When RbLi2OCl [P4/mmm] is calculated with HSE06 hybrid DFT, the optical transition energy (median) is 10.73 eV.
When Sr3Sc2O5Te [P4/mmm] is calculated with M11-L, the optical transition energy (median) is 6.812 eV.
We ran HLE17 on NaIO3 [Pmn21] and found that its optical transition energy (median) is 6.180 eV.
We ran r2SCAN meta-GGA on Cu₂RbSc₃O₆ [C2/m, No. 12] and found that its optical transition energy (median) is 7.016 eV.
We ran GW (G₀W₀@HSE06) on NbAlMgSrO₆ [F4̄3m, No. 216] and found that its optical transition energy (median) is 10.34 eV.
We ran DFT (PBEsol) on Pb₆SiO₈ [F4̄3m, No. 216] (on the lattice of Sn6SiO8) and found that its optical transition energy (median) is 5.007 eV.
When delafossite CuYO₂ [R3̄m, No. 166] is calculated with r2SCAN meta-GGA, the optical transition energy (median) is 6.799 eV.
We ran MN15-L on Bi₂Mg₂Sr [I4/mmm, No. 139] and found that its optical transition energy (median) is 2.522 eV.
When InAuBa₂O₄ [P4/mmm, No. 123] is calculated with HSE06+BSE, the optical transition energy (median) is 6.550 eV.
When YSeCl [F4̄3m, No. 216] (on the lattice of LaSeCl) is calculated with G0W0+BSE, the optical transition energy (median) is 5.272 eV.
We ran DFT (PBEsol) on AlIrHfCa [F4̄3m, No. 216] and found that its optical transition energy (median) is 2.500 eV, its Poisson's ratio νH in the Hill approximation is 0.309, its vL (polycrystal) is 4.509 km s⁻¹, its isotropic aggregate VS is 2.371 km s⁻¹ and its θD^el is 304.0 K.
We ran DFT (PBEsol) on K2Cs2SSe [P4mm] and found that its optical transition energy (median) is 5.005 eV.
When 1T-SnSe2 [P-3m1] is calculated with r2SCAN meta-GGA, the optical transition energy (median) is 4.515 eV.
When IrKRb₂O₆ [Fm3̄m, No. 225] is calculated with MS0, the optical transition energy (median) is 2.057 eV.
We ran HSE06+BSE on ordered KNaS₀.₅Se₀.₅ [P4mm, No. 99] and found that its optical transition energy (median) is 4.811 eV.
When alpha-NaAlO2 [R-3m] is calculated with r2SCAN meta-GGA, the optical transition energy (median) is 13.29 eV.
We ran r2SCAN meta-GGA on BiCaO₂I [I4mm, No. 107] and found that its optical transition energy (median) is 6.437 eV.
We ran r2SCAN meta-GGA on CdSnSe₂ [Pmmn, No. 59] and found that its optical transition energy (median) is 2.809 eV.
When Be₂TeO [Cmmm, No. 65] is calculated with evGW0@r2SCAN, the optical transition energy (median) is 7.408 eV.
When ordered Mg₀.₂₅Zn₀.₇₅O [I4/mmm, No. 139] is calculated with DFT (PBEsol), the optical transition energy (median) is 7.730 eV.
When AlSb₂O₄Br [P4/mmm, No. 123] is calculated with HSE06+BSE, the optical transition energy (median) is 5.759 eV.
We ran GAM on NaCuAl2O4 [R-3m] (2 + 2 superlattice) and found that its optical transition energy (median) is 8.947 eV.
We ran MS2 on potassium peroxide [P4₂/mnm, No. 136] and found that its optical transition energy (median) is 9.652 eV.
When Sn₂MgS₂Se [I4/mmm, No. 139] (on the lattice of MgPb2S2Se) is calculated with r2SCAN meta-GGA, the optical transition energy (median) is 3.240 eV.
When copper aluminum oxide [R3̄m, No. 166] is calculated with GAM, the optical transition energy (median) is 6.044 eV.
We ran MS2 on lithium peroxide [P4₂/mnm, No. 136] and found that its optical transition energy (median) is 9.059 eV.
We ran TM on beryllium telluride [P4₂/mnm, No. 136] and found that its optical transition energy (median) is 5.267 eV.
We ran HSE06+BSE on CaAg2Se2 [I4/mmm] (on the lattice of SrAg2Se2) and found that its optical transition energy (median) is 3.393 eV.
We ran rMGGAC on sodium gallate [R3̄m, No. 166] and found that its optical transition energy (median) is 8.767 eV.
When Sn₂BaS₃ [I4/mmm, No. 139] is calculated with DFT (PBEsol), the optical transition energy (median) is 2.195 eV.
When Sn6SiO8 [F-43m] is calculated with HSE06+BSE, the optical transition energy (median) is 5.005 eV.
We ran DFT (PBEsol) on BaKSb [P4/nmm, No. 129] and found that its optical transition energy (median) is 2.874 eV.